First-principles data

La2Zr3Zn2 (R3m) by HSE12s => density of states N(E) averaged over approximately EF ± 0.2 eV 0.645 states/eV per atom
Bi₂Rh₂Y (Pmmn, no. 59), (010) face, film 9.5 angstroms in thickness by rev-vdW-DF2 => density of states N(E) averaged over approximately EF ± 0.2 eV 0.587 states/eV per atom
Pd₃CrTi₄ (P4/mmm, no. 123), (110) face, film 10.3 angstroms in thickness by GAM => density of states N(E) averaged over approximately EF ± 0.2 eV 1.179 states/eV per atom, spin polarisation near the Fermi level -11.67 %, largest single-site spin moment (m_max) 2.293 μB
Ni₃W (P6₃/mmc, no. 194), (0001) face, film 8.4 angstroms in thickness by r2SCAN meta-GGA => density of states N(E) averaged over approximately EF ± 0.2 eV 0.713 states/eV per atom
V₂Ti (I4/mmm, no. 139), (110) face, film 10.7 angstroms in thickness by HSE06 hybrid DFT => density of states N(E) averaged over approximately EF ± 0.2 eV 0.867 states/eV per atom
Zr₂MgN (R3m, no. 160) by TM => density of states N(E) averaged over approximately EF ± 0.2 eV 0.656 states/eV per atom, ⟨vF⟩ 3.325 10⁵ m/s
BaSr3Zn2 (P4mm) by vdW-DF => density of states N(E) averaged over approximately EF ± 0.2 eV 0.721 states/eV per atom
Ca3InGa, (001) film, about 8 Å thick ({110} on the underlying tetragonal axes), with Li for the outermost Ca by MS-B86bl => density of states N(E) averaged over approximately EF ± 0.2 eV 0.485 states/eV per atom